Simulation summary

When Al7CrO48Ta16 in Cmmm is calculated with HSE06, the calculated band gap is 1.1 eV.
When ordered Mg0.75Cd0.25VF4 in Cmm2 is calculated with r2SCAN+U (remark: the magnetic order is undecided), the largest atomic moment is 2.28 μB, the magnetisation is 0.24 T and the lead of parallel spins over the best other order is 0.0 meV per magnetic atom.
When Cu2S3Si(100) surface in Imm2 is calculated with r2SCAN, the ionization energy is 5.4 eV.
When K5Mo4AsO16 in P-1 is calculated with r2SCAN, the shear modulus is 15 GPa and the Young's modulus is 40 GPa.